DFT results

hcp metallic silver in P6$_{3}$/mmc, hexagonal, strained +0.75% in shear between [11$\bar{2}$0] and [0001] by r2SCAN → wavenumber of the lowest-lying optical phonon at the Brillouin zone centre (negative if imaginary) 63.85 cm⁻¹
cubic barium fluorotitanate in Fm$\bar{3}$m, cubic by r2SCAN (remark: doubtful) → average electron effective mass 5.57 m_0
Hg2CdZnTe4 in I-4 by LDA (remark: doubtful: it includes the strain energy of another functional's geometry) → formation energy from the elements -0.22 eV/atom
trigonal Al$_{6}$P$_{2}$AsSb$_{3}$ in P3m1, trigonal, +3% isotropic strain within the (11$\bar{2}$0) plane by vdW-DF3-opt2 → cell volume per atom 26.4 Å³ per atom